First-principles data

With DFT-HSE06, we obtain for hexagonal intermetallic W3Pt2 (P63/mmc) a computed E_gap of 0.00 eV.

Calculations on monoclinic VTiSe3Te (Cm) with HSE06+D3(BJ) yield a computed E_gap of 0.00 eV.

With DFT-PBEsol, we obtain for Bi2SO5 (P1) (at 5 GPa) a computed E_gap of 1.81 eV.

With r2SCAN-L, we obtain for HgScAu (P-62m) a computed E_gap of 0.00 eV.

Calculations on triclinic MnC18N5H16O4 (P-1) (under uniaxial strain of +1.5% in the [001] direction) with GW (G0W0@r2SCAN) yield a computed E_gap of 3.37 eV.

Calculations on monoclinic Zr3PtS6Se2 (C2/m) with DFT-HSE06 yield a computed E_gap of 1.20 eV.

With DD-RSH-CAM, we obtain for monoclinic C6H4S4 (P21/c) (at a pressure of 1.5 GPa) a computed E_gap of 2.74 eV.

Calculations on rhombohedral LiAg2MoO3F3 (R3) with DFT (LDA) yield a computed E_gap of 2.02 eV.